Calculated properties

Crystal	Space group	System	Functional	Calculated band gap [eV]
ordered Ge0.4Si0.6	Imm2	-	LDA	0.33
Al2BiLaO6	P4/mmm	same cell size and shape as LaYAl2O6	PBEsol	2.92